Within r2SCAN+rVV10, monoclinic GaAsO4 (gallium arsenate) [P2/c, no. 13] is found to have an effective mass of electrons of 0.41 m0. DyLuCu2O4 [R-3m] was studied in r2SCAN, over all directions, where its effective mass of electrons equals 0.72 m0. Within r2SCAN, without spin-orbit coupling, over all directions, triclinic Cs8Zn11GeS16 [P1, no. 1] is found to have an effective mass of electrons of 0.92 m0. Within r2SCAN, without spin-orbit coupling, over all directions, tetragonal BaO2 [I4/mmm] is found to have an effective mass of electrons of 0.57 m0. Within r2SCAN, without spin-orbit coupling, over all directions, orthorhombic lanthanum bismuth aluminum oxide LaBiAl2O6 [Cmc21, no. 36] is found to have an effective mass of electrons of 0.41 m0. cinnabar-type mercury telluride was studied in r2SCAN, over all directions, where its effective mass of electrons equals 0.32 m0. In the lab, HgTe (zincblende, F-43m) shows an electron mass of 0.028 m_e. Within HSE06 with spin-orbit coupling where it matters, over all directions, orthorhombic Ga2TaSbO8 [Imm2, no. 44] is found to have an effective mass of electrons of 0.43 m0. Within HSE06 with spin-orbit coupling where it matters, over all directions, monoclinic Cd3In3As2PSe3 [Cm, no. 8] (carriers: electrons) is found to have an effective mass of electrons of 0.07 m0. Within r2SCAN, without spin-orbit coupling, over all directions, rhombohedral lanthanum silver oxide LaAgO2 [R-3m, no. 166] is found to have an effective mass of electrons of 0.83 m0. orthorhombic cadmium beryllium telluride CdBeTe2 [Pna21, no. 33] was studied in r2SCAN+rVV10, without spin-orbit coupling, over all directions, where its effective mass of electrons equals 0.41 m0. Within r2SCAN, orthorhombic Li5Ga4Al11O10N10 [Pmc21, no. 26] is found to have an effective mass of electrons of 0.41 m0. orthorhombic Mg2GaPN4 [Pmn21, no. 31] was studied in HSE06 with spin-orbit coupling where it matters, over all directions, where its effective mass of electrons equals 0.33 m0. monoclinic GeSi2O6 [C2/c, no. 15] was studied in r2SCAN+rVV10, without spin-orbit coupling, over all directions, where its effective mass of electrons equals 0.55 m0. orthorhombic ZnGa2SiN4 [Pmn21, no. 31] was studied in r2SCAN, without spin-orbit coupling, over all directions, where its effective mass of electrons equals 0.27 m0. CdGeO3 ilmenite [R-3] was studied in HSE06 with spin-orbit coupling where it matters, over all directions, where its effective mass of electrons equals 0.25 m0. Within HSE06 with spin-orbit coupling where it matters, over all directions, monoclinic strontium tungsten oxide Sr3W2O9 [C2/c, no. 15] is found to have an effective mass of electrons of 1.36 m0. SrSnF6 [P42/m] was studied in r2SCAN, where its effective mass of electrons equals 0.70 m0. Within r2SCAN, over all directions, 3R-YCuO2 is found to have an effective mass of electrons of 0.72 m0. Within r2SCAN, without spin-orbit coupling, over all directions, monoclinic copper gallium aluminum oxide Cu3Ga4Al7O18 [C2/m, no. 12] is found to have an effective mass of electrons of 0.44 m0. wurtzite BeTe [P63mc] was studied in r2SCAN+rVV10, where its effective mass of electrons equals 0.36 m0. Within HSE06 with spin-orbit coupling where it matters, over all directions, orthorhombic BeGeN2 [Pbam, no. 55] is found to have an effective mass of electrons of 0.32 m0. Within r2SCAN+rVV10, AgC4N3 [Ima2] is found to have an effective mass of electrons of 7.08 m0. Within HSE06 with spin-orbit coupling where it matters, over all directions, tetragonal ordered Mg0.8Zn0.2O [I4/mmm, no. 139] is found to have an effective mass of electrons of 0.38 m0. trigonal scandium gallium oxide Sc2Ga4O9 [P-3c1, no. 165] was studied in HSE06 with spin-orbit coupling where it matters, where its effective mass of electrons equals 0.38 m0.